DFT results

When Ag2PdS2O8 in P-1 is calculated with r2SCAN, the mean net atomic charge of Ag from Bader analysis is 0.80 e, the mean net atomic charge of Pd from Bader analysis is 1.01 e, the mean net atomic charge of S from Bader analysis is 4.02 e and the mean net atomic charge of O from Bader analysis is -1.33 e.
When Co2Mn in I4/mmm is calculated with r2SCAN, the mean net atomic charge of Mn from Bader analysis is 0.45 e and the mean net atomic charge of Co from Bader analysis is -0.22 e.
We ran r2SCAN on Au6ZrMg5 in Immm and found that its mean net atomic charge of Mg from Bader analysis is 1.62 e, its mean net atomic charge of Zr from Bader analysis is 1.76 e and its mean net atomic charge of Au from Bader analysis is -1.64 e.
When C11H16Cu3N6OS3 in P-1 is calculated with r2SCAN+rVV10, the mean net atomic charge of Cu from Bader analysis is 0.80 e, the mean net atomic charge of C from Bader analysis is 0.38 e, the mean net atomic charge of O from Bader analysis is -0.64 e, the mean net atomic charge of N from Bader analysis is -1.19 e, the mean net atomic charge of H from Bader analysis is 0.05 e and the mean net atomic charge of S from Bader analysis is 0.14 e.
We ran r2SCAN on Ti3VIr6 in P21/m and found that its mean net atomic charge of Ti from Bader analysis is 1.56 e, its mean net atomic charge of V from Bader analysis is 1.23 e and its mean net atomic charge of Ir from Bader analysis is -0.99 e.
When LiSrIn2Br5 in Cmc21 is calculated with r2SCAN+rVV10, the mean net atomic charge of Li from Bader analysis is 0.90 e, the mean net atomic charge of Sr from Bader analysis is 1.58 e, the mean net atomic charge of In from Bader analysis is 0.74 e and the mean net atomic charge of Br from Bader analysis is -0.79 e.
When Rh4Cr in I4/mmm is calculated with r2SCAN, the mean net atomic charge of Cr from Bader analysis is 0.85 e and the mean net atomic charge of Rh from Bader analysis is -0.21 e.
When Pd3ZrSc in C2/m is calculated with r2SCAN, the mean net atomic charge of Sc from Bader analysis is 1.58 e, the mean net atomic charge of Zr from Bader analysis is 1.59 e and the mean net atomic charge of Pd from Bader analysis is -1.06 e.
When Fe4P6ON12 in I-43m is calculated with r2SCAN, the mean net atomic charge of Fe from Bader analysis is 1.35 e, the mean net atomic charge of P from Bader analysis is 3.64 e, the mean net atomic charge of O from Bader analysis is -1.37 e and the mean net atomic charge of N from Bader analysis is -2.15 e.
We ran r2SCAN on WMo2 in Cmcm and found that its mean net atomic charge of W from Bader analysis is -0.10 e and its mean net atomic charge of Mo from Bader analysis is 0.05 e.
When In5IrPr in P4/mmm is calculated with r2SCAN, the mean net atomic charge of Pr from Bader analysis is 1.25 e, the mean net atomic charge of Ir from Bader analysis is -1.37 e and the mean net atomic charge of In from Bader analysis is 0.02 e.
When La2PtCuAu in P21/m is calculated with r2SCAN, the mean net atomic charge of La from Bader analysis is 1.48 e, the mean net atomic charge of Pt from Bader analysis is -1.39 e, the mean net atomic charge of Cu from Bader analysis is -0.19 e and the mean net atomic charge of Au from Bader analysis is -1.38 e.